{"formula": "B/P co-doped amorphous silica (3 B and 2 P per 14 Si, Si28B6P4O75 supercell)", "case": "reaction P-O + NH3 → P-NH2 + H-O of one molecule with one P-O bond, at one 1.58 Å bond picked for a low transition state and for a low product, with the attacked P bonded to 4 O, and the leaving O to 1 P and 1 Si at an angle of 122° to the bond", "xc": "PBE0-D3(BJ) on r²SCAN+rVV10 geometries", "remark": "the glass is a bond-switching model", "computed zone-center band gap of the bare supercell before adding the molecule [eV]": 7.63, "computed zone-centre energy gap of the cell before the neighbouring molecule reacts [eV]": 7.69, "computed transition-state band gap at Γ [eV]": 6.84, "computed Γ-point band gap of the product supercell [eV]": 7.66}
{"formula": "amorphous carbon-doped silicon oxide (SiCOH) with a methyl/Si molar ratio of one third (represented by Si30C10O55H30)", "case": "reaction Si-CH3 + NH3 → Si-NH2 + CH4 of one molecule with one Si-CH3 bond, one typical bond, r = 1.83 Å, θ(Si–C–X) = 110°/111°/111°, nearest neighbors of attacked Si: 3 O and 1 C, of leaving C: 3 H and 1 Si", "xc": "PBE0-D3(BJ) on r²SCAN+rVV10 geometries", "remark": "the glass is a bond-switching model", "computed zone-center band gap of the bare supercell before adding the molecule [eV]": 8.00, "computed zone-centre energy gap of the cell before the neighbouring molecule reacts [eV]": 6.83, "computed transition-state band gap at Γ [eV]": 6.63, "computed Γ-point band gap of the product supercell [eV]": 6.92}
{"formula": "a-SiCN:H (39 at.% H, Si36N22C28H54)", "case": "reaction Si-H + H2O → Si-OH + H2 of one molecule with one Si-H bond, scission of one typical 1.5 Å bond, first shell of attacked Si: 1 H + 1 N + 2 C, of departing H: 1 Si", "xc": "PBE0-D3(BJ) on r²SCAN+rVV10 geometries", "remark": "the glass is a bond-switching model", "computed zone-center band gap of the bare supercell before adding the molecule [eV]": 5.49, "computed zone-centre energy gap of the cell before the neighbouring molecule reacts [eV]": 5.50, "computed transition-state band gap at Γ [eV]": 5.52, "computed Γ-point band gap of the product supercell [eV]": 5.52}
{"formula": "a-SiBCN (8 at.% H, Si28B24N54C8H10 supercell)", "case": "reaction B-C + H2O → B-OH + H-C of one molecule with one B-C bond, at one 1.64 Å bond picked for a low transition state and for a low product, with the attacked B bonded to 1 N and 2 C, and the leaving C to 2 B and 2 Si at angles of 91°, 117° and 121° to the bond", "xc": "PBE0-D3(BJ) on r²SCAN+rVV10 geometries", "remark": "the glass is a bond-switching model; this glass's gap and easiest reactions may be those of defects; the molecule splits at another bond first", "computed Γ-point band gap of the product supercell [eV]": 3.80}
{"formula": "non-crystalline SiO2", "case": "reaction Si-O + H2S → Si-SH + H-O of one molecule with one Si-O bond, attack on Si bonded to 4 O, cleaving one 1.64 Å bond to O that bridges 2 Si at 128°, site chosen for low product energy", "xc": "r²SCAN+rVV10", "remark": "a learned potential made the glass", "computed zone-center band gap of the bare supercell before adding the molecule [eV]": 6.23, "computed zone-centre energy gap of the cell before the neighbouring molecule reacts [eV]": 4.47, "computed transition-state band gap at Γ [eV]": 5.62, "computed Γ-point band gap of the product supercell [eV]": 4.70}
{"formula": "porous organosilicate glass (SiCOH) with two methyl groups to three Si (modelled as Si27C18O45H54)", "case": "reaction Si-CH3 + H2O → Si-OH + CH4 of one molecule with one Si-CH3 bond, at one 1.84 Å bond picked as typical, with the attacked Si bonded to 3 O and 1 C, and the leaving C to 3 H and 1 Si at angles of 111°, 111° and 112° to the bond", "xc": "PBE0-D3(BJ) on r²SCAN+rVV10 geometries", "remark": "the glass is a bond-switching model", "computed zone-center band gap of the bare supercell before adding the molecule [eV]": 7.70, "computed zone-centre energy gap of the cell before the neighbouring molecule reacts [eV]": 7.55, "computed transition-state band gap at Γ [eV]": 7.21, "computed Γ-point band gap of the product supercell [eV]": 7.74}
{"formula": "glassy phosphosilicate network of composition Si32P4O74 with 0.125 P atoms per Si", "case": "reaction P-O + HCl → P-Cl + H-O of one molecule with one P-O bond, one representative bond, r = 1.57 Å, attacked atom P (neighbors O ×4), leaving atom O (neighbors P ×1, Si ×1, bond angle 134°)", "xc": "PBE0-D3(BJ) on r²SCAN+rVV10 geometries", "remark": "the glass is a bond-switching model", "computed zone-center band gap of the bare supercell before adding the molecule [eV]": 7.79, "computed zone-centre energy gap of the cell before the neighbouring molecule reacts [eV]": 7.80, "computed transition-state band gap at Γ [eV]": 5.90, "computed Γ-point band gap of the product supercell [eV]": 7.91}
{"formula": "Si44N62H26 model of a-SiN:H with 20% hydrogen content", "case": "reaction Si-H + HBr → Si-Br + H2 of one molecule with one Si-H bond, at one 1.48 Å bond selected for a low transition-state energy, attacked Si coordinated by H (1.48 Å) and three N (1.72, 1.73 and 1.75 Å), leaving H by 1 Si", "xc": "PBE0-D3(BJ) on r²SCAN+rVV10 geometries", "remark": "the glass is a bond-switching model", "computed zone-center band gap of the bare supercell before adding the molecule [eV]": 5.20, "computed zone-centre energy gap of the cell before the neighbouring molecule reacts [eV]": 5.19, "computed transition-state band gap at Γ [eV]": 4.29, "computed Γ-point band gap of the product supercell [eV]": 5.23}
{"formula": "amorphous GeS2", "case": "reaction Ge-S + HF → Ge-F + H-S of one molecule with one Ge-S bond, at one 2.35 Å bond picked for a low transition state, with the attacked Ge bonded to 2 S, and the leaving S to 2 Ge at an angle of 83° to the bond", "xc": "PBE0-D3(BJ) on r²SCAN+rVV10 geometries", "remark": "a learned potential made the glass; the attacked bond doesn't fully break", "computed transition-state band gap at Γ [eV]": 3.35, "computed Γ-point band gap of the product supercell [eV]": 3.36}
{"formula": "non-crystalline Hf2Si2O5N2", "case": "reaction Si-O + H2O → Si-OH + H-O of one molecule with one Si-O bond, one site selected for a low TS, d(Si–O) = 1.64 Å, neighbors: 3 O + 1 N (attacked Si), 1 Si + 2 Hf (leaving O), angles to the bond at O = 90°, 138°", "xc": "PBE0-D3(BJ) on r²SCAN+rVV10 geometries", "remark": "a learned potential made the glass", "computed zone-center band gap of the bare supercell before adding the molecule [eV]": 4.96, "computed zone-centre energy gap of the cell before the neighbouring molecule reacts [eV]": 4.99}
{"formula": "non-crystalline Si2N2O", "case": "reaction Si-O + H2O → Si-OH + H-O of one molecule with one Si-O bond, for one representative 1.61 Å Si–O bond, attacked Si coordinated by 3 O and 1 N, leaving O by 2 Si, Si–O–Si angle 122°", "xc": "r²SCAN+rVV10", "remark": "a learned potential made the glass", "computed zone-center band gap of the bare supercell before adding the molecule [eV]": 4.11, "computed zone-centre energy gap of the cell before the neighbouring molecule reacts [eV]": 4.21}
{"formula": "non-crystalline Al2O3", "case": "reaction Al-O + H2S → Al-SH + H-O of one molecule with one Al-O bond, one scissile bond of 1.88 Å chosen for a low-energy transition state and product, 5 O around the attacked Al, 3 Al around the leaving O at 94° and 131° to the scissile bond", "xc": "r²SCAN+rVV10", "remark": "a learned potential made the glass; the attacked bond doesn't fully break; a higher saddle may lie on the way", "computed transition-state band gap at Γ [eV]": 4.30}
{"formula": "non-crystalline ZrO2", "case": "reaction Zr-O + H2 → Zr-H + H-O of one molecule with one Zr-O bond, attack at the Zr of one ZrO7 unit, 2.02 Å bond taken as typical, leaving O shared by 3 Zr at 107° and 145° to this bond", "xc": "PBE0-D3(BJ) on r²SCAN+rVV10 geometries", "remark": "a learned potential made the glass", "computed zone-center band gap of the bare supercell before adding the molecule [eV]": 5.95, "computed zone-centre energy gap of the cell before the neighbouring molecule reacts [eV]": 5.94}
{"formula": "amorphous SiOCN with 11% H (modelled as Si40O40N18C10H14)", "case": "reaction Si-N + H2O → Si-OH + H-N of one molecule with one Si-N bond, at one 1.73 Å bond picked for a low transition state, with the attacked Si bonded to 2 O, 1 N and 1 C, and the leaving N to 3 Si at angles of 107° and 135° to the bond", "xc": "PBE0-D3(BJ) on r²SCAN+rVV10 geometries", "remark": "the glass is a bond-switching model", "computed zone-center band gap of the bare supercell before adding the molecule [eV]": 6.67, "computed zone-centre energy gap of the cell before the neighbouring molecule reacts [eV]": 6.66}
{"formula": "non-crystalline HfO2", "case": "reaction Hf-O + H2 → Hf-H + H-O of one molecule with one Hf-O bond, attack on Hf bonded to 6 O, cleaving one 1.91 Å bond to O that bridges 2 Hf at 140°, site chosen for low product energy", "xc": "PBE0-D3(BJ) on r²SCAN+rVV10 geometries", "remark": "a learned potential made the glass", "computed zone-center band gap of the bare supercell before adding the molecule [eV]": 6.33, "computed zone-centre energy gap of the cell before the neighbouring molecule reacts [eV]": 6.31}
{"formula": "non-crystalline Ta2O5", "case": "reaction Ta-O + H2 → Ta-H + H-O of one molecule with one Ta-O bond, single 1.92 Å bond picked for low TS energy, attacked Ta 5-fold coordinated by O, leaving O 2-fold coordinated by Ta, bond angle at that O 132°", "xc": "PBE0-D3(BJ) on r²SCAN+rVV10 geometries", "remark": "a learned potential made the glass", "computed zone-center band gap of the bare supercell before adding the molecule [eV]": 5.52, "computed zone-centre energy gap of the cell before the neighbouring molecule reacts [eV]": 5.54}
{"formula": "amorphous Na2Si2O5", "case": "reaction Na-O + H2O → Na-OH + H-O of one molecule with one Na-O bond, at one 2.2 Å bond picked for a low transition state and for a low product, with the attacked Na bonded to 3 O, and the leaving O to 1 Si and 2 Na at angles of 87° and 145° to the bond", "xc": "PBE0-D3(BJ) on r²SCAN+rVV10 geometries", "remark": "a learned potential made the glass", "computed zone-center band gap of the bare supercell before adding the molecule [eV]": 5.85, "computed zone-centre energy gap of the cell before the neighbouring molecule reacts [eV]": 5.97}
{"formula": "non-crystalline Zr2Al2O7", "case": "reaction Al-O + H2O → Al-OH + H-O of one molecule with one Al-O bond, for cleavage of an individual 1.75 Å Al–O bond chosen for a low-lying transition state, target Al bearing 4 O, departing O shared by 2 Al and 1 Zr at 108° and 112° to that bond", "xc": "PBE0-D3(BJ) on r²SCAN+rVV10 geometries", "remark": "a learned potential made the glass; the molecule falls apart with no barrier; the attacked bond doesn't fully break", "computed Γ-point band gap of the product supercell [eV]": 6.02}
{"formula": "amorphous SiOₓ with x = 1.5 (modelled as Si44O66)", "case": "reaction Si-Si + NH3 → Si-NH2 + H-Si of one molecule with one Si-Si bond, at one 2.42 Å bond picked for a low transition state, with the attacked Si bonded to 2 O and 2 Si, and the leaving Si to 2 O and 2 Si at angles of 101°, 105° and 125° to the bond", "xc": "PBE0-D3(BJ) on r²SCAN+rVV10 geometries", "remark": "the glass is a bond-switching model", "computed zone-center band gap of the bare supercell before adding the molecule [eV]": 4.65, "computed zone-centre energy gap of the cell before the neighbouring molecule reacts [eV]": 4.00, "computed Γ-point band gap of the product supercell [eV]": 4.91}
{"formula": "SiN:H (Si-rich, amorphous, H content 13 at.%, model Si52N56H16)", "case": "reaction Si-N + H2 → Si-H + H-N of one molecule with one Si-N bond, one bond selected for low ETS, r = 1.85 Å, CN(attacked Si) = 4 N, CN(leaving N) = 3 Si, θ(Si–N–Si) = 110° and 131° relative to the bond", "xc": "PBE0-D3(BJ) on r²SCAN+rVV10 geometries", "remark": "the glass is a bond-switching model", "computed zone-center band gap of the bare supercell before adding the molecule [eV]": 4.08, "computed zone-centre energy gap of the cell before the neighbouring molecule reacts [eV]": 4.08, "computed transition-state band gap at Γ [eV]": 4.00, "computed Γ-point band gap of the product supercell [eV]": 4.05}
{"formula": "hydrogenated amorphous silicon-carbon alloy (a-SiC:H) with 42 at.% H (model composition Si40C44H60)", "case": "reaction Si-C + HF → Si-F + H-C of one molecule with one Si-C bond, for cleavage of one typical Si–C bond of length 1.92 Å, Si center bound to 4 C, departing C bound to 2 H and 2 Si, angles at C of 103°, 109° and 120° to the bond", "xc": "PBE0-D3(BJ) on r²SCAN+rVV10 geometries", "remark": "the glass is a bond-switching model", "computed zone-center band gap of the bare supercell before adding the molecule [eV]": 4.47, "computed zone-centre energy gap of the cell before the neighbouring molecule reacts [eV]": 4.43, "computed Γ-point band gap of the product supercell [eV]": 4.26}
{"formula": "non-crystalline HfSiO4", "case": "reaction Hf-O + H2 → Hf-H + H-O of one molecule with one Hf-O bond, one bond selected for low ETS, r = 2.1 Å, CN(attacked Hf) = 5 O, CN(leaving O) = 3 Hf, θ(Hf–O–Hf) = 97° and 108° relative to the bond", "xc": "PBE0-D3(BJ) on r²SCAN+rVV10 geometries", "remark": "a learned potential made the glass", "computed zone-center band gap of the bare supercell before adding the molecule [eV]": 6.72, "computed zone-centre energy gap of the cell before the neighbouring molecule reacts [eV]": 6.74}
{"formula": "non-crystalline TiO2", "case": "reaction Ti-O + H2O → Ti-OH + H-O of one molecule with one Ti-O bond, one bond selected for low ETS, r = 1.88 Å, CN(attacked Ti) = 5 O, CN(leaving O) = 3 Ti, θ(Ti–O–Ti) = 101° and 127° relative to the bond", "xc": "PBE0-D3(BJ) on r²SCAN+rVV10 geometries", "remark": "a learned potential made the glass", "computed zone-center band gap of the bare supercell before adding the molecule [eV]": 4.96, "computed zone-centre energy gap of the cell before the neighbouring molecule reacts [eV]": 5.00}
{"formula": "non-crystalline Si3N4", "case": "reaction Si-N + NH3 → Si-NH2 + H-N of one molecule with one Si-N bond, attack at the Si of one SiN4 unit, 1.84 Å bond taken as typical, leaving N shared by 3 Si at 102° and 118° to this bond", "xc": "r²SCAN+rVV10", "remark": "a learned potential made the glass; the molecule is no longer intact at the start", "computed zone-centre energy gap of the cell before the neighbouring molecule reacts [eV]": 3.24}
{"formula": "amorphous Si4O5N2", "case": "reaction Si-N + H2O → Si-OH + H-N of one molecule with one Si-N bond, at one 1.75 Å bond picked for a low transition state, with the attacked Si bonded to 2 O and 2 N, and the leaving N to 3 Si at angles of 115° and 129° to the bond", "xc": "PBE0-D3(BJ) on r²SCAN+rVV10 geometries", "remark": "a learned potential made the glass; the attacked bond doesn't fully break", "computed transition-state band gap at Γ [eV]": 6.68, "computed Γ-point band gap of the product supercell [eV]": 6.65}
{"formula": "non-crystalline HfAl2O5", "case": "reaction Hf-O + HF → Hf-F + H-O of one molecule with one Hf-O bond, at one 2.07 Å bond picked for a low product, with the attacked Hf bonded to 7 O, and the leaving O to 2 Al and 1 Hf at angles of 103° and 104° to the bond", "xc": "PBE0-D3(BJ) on r²SCAN+rVV10 geometries", "remark": "a learned potential made the glass", "computed zone-center band gap of the bare supercell before adding the molecule [eV]": 6.57}
{"formula": "organosilicate glass (SiCOH) with one methyl group to each Si (modelled as Si22C22O33H66)", "case": "reaction Si-CH3 + H2 → Si-H + CH4 of one molecule with one Si-CH3 bond, at one 1.85 Å bond picked for a low product, with the attacked Si bonded to 3 O and 1 C, and the leaving C to 3 H and 1 Si at angles of 110°, 110° and 113° to the bond", "xc": "PBE0-D3(BJ) on r²SCAN+rVV10 geometries", "remark": "the glass is a bond-switching model", "computed zone-center band gap of the bare supercell before adding the molecule [eV]": 7.65, "computed zone-centre energy gap of the cell before the neighbouring molecule reacts [eV]": 7.69, "computed transition-state band gap at Γ [eV]": 6.26, "computed Γ-point band gap of the product supercell [eV]": 7.64}
{"formula": "non-crystalline GeO2", "case": "reaction Ge-O + H2O → Ge-OH + H-O of one molecule with one Ge-O bond, for one representative 1.75 Å Ge–O bond, attacked Ge coordinated by 4 O, leaving O by 2 Ge, Ge–O–Ge angle 132°", "xc": "PBE0-D3(BJ) on r²SCAN+rVV10 geometries", "remark": "a learned potential made the glass; the attacked bond doesn't fully break", "computed transition-state band gap at Γ [eV]": 5.69, "computed Γ-point band gap of the product supercell [eV]": 5.53}
{"formula": "non-crystalline Y2Si2O7", "case": "reaction Y-O + HF → Y-F + H-O of one molecule with one Y-O bond, one Y–O bond (2.41 Å, chosen for a low saddle-point energy), Y under attack 8-fold coordinated by O, leaving O shared by 1 Si and 3 Y at 96°, 101° and 151° to the bond", "xc": "PBE0-D3(BJ) on r²SCAN+rVV10 geometries", "remark": "a learned potential made the glass; the molecule falls apart with no barrier; the attacked bond doesn't fully break", "computed Γ-point band gap of the product supercell [eV]": 6.82}
{"formula": "non-crystalline AlN", "case": "reaction Al-N + HF → Al-F + H-N of one molecule with one Al-N bond, reaction at one typical 1.99 Å bond, where the attacked Al has 4 N ligands and the departing N binds 4 Al at 102°, 103° and 126° to that bond", "xc": "PBE0-D3(BJ) on r²SCAN+rVV10 geometries", "remark": "a learned potential made the glass", "computed zone-center band gap of the bare supercell before adding the molecule [eV]": 4.45}
{"formula": "non-crystalline silicon oxycarbide containing 9 atom % C but no H (simulation cell Si42C10O64)", "case": "reaction Si-O + HF → Si-F + H-O of one molecule with one Si-O bond, for one representative 1.6 Å Si–O bond, attacked Si coordinated by 3 O and 1 C, leaving O by 2 Si, Si–O–Si angle 131°", "xc": "PBE0-D3(BJ) on r²SCAN+rVV10 geometries", "remark": "the glass is a bond-switching model; the attacked bond doesn't fully break", "computed Γ-point band gap of the product supercell [eV]": 6.54}
{"formula": "non-crystalline SiO2 with 1 mol of OH per 6 mol of Si (simulation cell Si36O75H6)", "case": "reaction Si-OH + NH3 → Si-NH2 + H2O of one molecule with one Si-OH bond, for cleavage of one 1.62 Å bond chosen for its low final-state energy, with attack on Si bound to 4 O and the leaving-group O joining 1 H and 1 Si at 114°", "xc": "PBE0-D3(BJ) on r²SCAN+rVV10 geometries", "remark": "the glass is a bond-switching model", "computed zone-center band gap of the bare supercell before adding the molecule [eV]": 8.18, "computed zone-centre energy gap of the cell before the neighbouring molecule reacts [eV]": 7.65, "computed Γ-point band gap of the product supercell [eV]": 7.56}